PBEsol+DMFT at 600 K with a fixed double counting, paramagnetic run on rhombohedral Hf2Ti5 (R-3m, rhombohedral), double counting: fixed, bands: pbesol, kelvin: 600 finished: DMFT gap in the paramagnetic phase = 0.0 eV, DMFT mass renormalization = 1.37, coefficient of the T-linear electronic heat capacity per formula unit in DMFT = 26.8 mJ/(mol K²), largest long-lived local moment along one axis in paramagnetic DMFT = 0.69 μ_B, maximum root-mean-square z component of the instantaneous local moment in DMFT = 1.79 μ_B
r²SCAN run on monoclinic Ba4PtIr2O12 (C2/m, monoclinic) (remark: the magnetic order is undecided) finished: net magnetic moment μ = 0.00 μB per atom
r²SCAN run on Ta3V6MnSi2 (P3m1) finished: enthalpy of formation = -0.28 eV per atom
r²SCAN run on Sc2Mn3Si (P63/mmc) finished: site magnetic moment (max.) = 3.20 μ_B, saturation magnetization = 0.34 T, Fermi-level spin polarization magnitude = 8 %, magnetic energy difference ΔE = E_other − E_FM (lowest-energy other order) = -71 meV per magnetic atom
r²SCAN run on tetragonal YFeCoB2 (I-4m2, tetragonal) finished: volume = 12.0 Å^3/atom
r²SCAN run on SnSi3 (P21/c) finished: volume = 24.1 Å^3/atom
r2SCAN+rVV10 run on monoclinic Nb2VSe9 (P21/m, monoclinic) finished: site magnetic moment (max.) = 1.07 μ_B, saturation magnetization = 0.00 T, Fermi-level spin polarization magnitude = 0.00 %, magnetic energy difference ΔE = E_other − E_FM (lowest-energy other order) = -16 meV per magnetic atom
r²SCAN run on orthorhombic CoRhGe (Pnma, orthorhombic), spin polarisation off finished: ρ_calc = 10.31 g cm⁻³, atomisation energy per atom = 4.83 eV per atom, total DOS at the Fermi energy = 1.012 per eV per atom